Calculated properties

Crystal & Case & Theory & Height of the H atom above its initial position at 2.13 fs [angstrom] & Height of the H atom above its initial position at 4.92 fs [angstrom] & Height of the H atom above its initial position at 9.08 fs [angstrom] & Height of the H atom above its initial position at 15 fs [angstrom] \\
\hline
bare buckled-dimer Si(100)-p(2×2) + H (6.8 nm⁻²) & recoil ejection of H from the surface, kick along the outward normal to the H atom, which has 1 H-Si bond to the surface and is outermost, 1.18 nm² cell at 0 K, one trajectory after a recoil of 3.707 eV & r2SCAN molecular dynamics & 0.53 & 1.05 & 1.56 & 2.06 \\